With r²SCAN, we obtain for a Sc6GeS5(10-1) slab (C2/m) (terminated by Sc6GeS5 over Sc6GeS5) a work function of 2.99 eV.
Calculations on a CrTa2B2(201) slab (P4/mbm) (terminated by B over Ta) with r²SCAN yield a work function of 4.59 eV.
Calculations on an InAu4Hf(20-1) slab (C2/m) (terminated by a half-occupied layer of Au2In over HfAu2) with r²SCAN yield a work function of 4.40 eV.
Calculations on an Al8Mn4Sc(110) slab (I4/mmm) (terminated by 2 Mn over 2 Al) with r²SCAN yield a work function of 4.33 eV.
With r2SCAN+rVV10, we obtain for a rock-salt EuS(110) slab (terminated by a half-occupied layer of EuS over EuS) a work function of 2.40 eV. Experiment gives EuS (cubic, Fm-3m) a work function of 3.3 eV.
With r²SCAN, we obtain for a B2 RhY(100) slab (Pm-3m) (terminated by Y over Rh) a work function of 3.50 eV.
Calculations on the (010) surface of Hf4Al11Si (Pmmm) (ending in Hf2Al6 over Hf2Al5Si) with r²SCAN yield a work function of 4.17 eV.
With r²SCAN, we obtain for a MnMg2BiO6(2-1-13) slab (R3) (terminated by Bi over 2 O) a work function of 3.94 eV.
With r²SCAN, we obtain for a Ga6Fe6Sc(011) slab (Immm) (terminated by 2 Fe over Ga) a work function of 4.01 eV.
Calculations on a SnCuEr(21-30) slab (P63/mmc) (terminated by Cu (out of CuSn) over Sn (out of CuSn) and 2 Er) with r²SCAN yield a work function of 4.10 eV.
Calculations on the (001) surface of Y2Pd (Pnma) (ending in Y over YPd) with r²SCAN yield a work function of 2.76 eV.
With r²SCAN, we obtain for a SnSr(010) slab (Cmcm) (terminated by Sr over Sn) a work function of 2.01 eV.
Calculations on an InLaO(001) slab (P4/nmm) (terminated by In over In) with r²SCAN yield a work function of 4.05 eV.
Calculations on a Ni5EuAs3(021) slab (Cmcm) (terminated by Eu over Ni) with r²SCAN yield a work function of 3.86 eV.
With r²SCAN, we obtain for an ordered Mn2Ga0.5Al0.5(1-10) slab (P-1) (terminated by GaAl over 2 Mn) a work function of 4.37 eV.
Calculations on a Co3NiBaO8(01-12) slab (R-3m) (terminated by 2 O over 2 Co) with r²SCAN yield a work function of 5.95 eV.
Calculations on the (0001) surface of Mg3Nb6O11 (P-3m1) (ending in Mg over 3 O) with r²SCAN yield a work function of 3.35 eV.
Calculations on a CrV2Ge(100) slab (P42/mmc) (terminated by Cr2Ge over V) with r²SCAN yield a work function of 4.59 eV.
Calculations on a Tc7U4Si6(111) slab (Im-3m) (terminated by Tc over 3 Si) with r²SCAN yield a work function of 3.97 eV.
With r²SCAN, we obtain for a Ga12Mn(110) slab (Im-3m) (terminated by a half-occupied layer of Ga over 4 Ga) a work function of 4.08 eV.
With r²SCAN, we obtain for an InAu2Th(111) slab (Fm-3m) (terminated by In over Au) a work function of 4.41 eV.
Calculations on an α-WB(103) slab (I41/amd) (terminated by W over W and B) with r²SCAN yield a work function of 4.67 eV.
Calculations on a Zn3PtMg2(01-12) slab (R-3m) (terminated by a half-occupied layer of Zn over Mg) with r²SCAN yield a work function of 3.99 eV.
Calculations on the (110) surface of Bi2Ir2O7 (Fd-3m) (ending in BiIrO3 over 2 O) with r²SCAN yield a work function of 4.53 eV.
With r2SCAN+rVV10, we obtain for a SnZnSbAs(10-11) slab (R3m) (terminated by a half-occupied layer of Zn over Sb) a work function of 4.54 eV.
With r²SCAN, we obtain for a Pd2Ca2Si(100) slab (Fdd2) (terminated by a half-occupied layer of Si over Ca) a work function of 3.35 eV.
Calculations on an ordered TiCoIrGa0.5Al0.5(101) slab (P-4m2) (terminated by 2 Ti over 2 Ir) with r²SCAN yield a work function of 3.15 eV.
With r²SCAN, we obtain for the (01-12) surface of TlMo6S8 (R-3) (ending in half a plane of S over Mo) a work function of 5.30 eV.
With r²SCAN, we obtain for the (100) surface of U2Ir2Sn (P4/mbm) (ending in Ir over U) a work function of 3.90 eV.
With r²SCAN, we obtain for a PdNiSi2(110) slab (Pmc21) (terminated by Si over Si and NiPd) a work function of 4.78 eV.
With r2SCAN+rVV10, we obtain for the (041) surface of ZrSe5 (Cmcm) (ending in Se over half a plane of Se, Zr, Se, half a plane of Se, Se, Se, 2 Se and Se) a work function of 5.14 eV.
With r²SCAN, we obtain for a Cr4As3(20-1) slab (Cm) (terminated by As over Cr) a work function of 4.75 eV.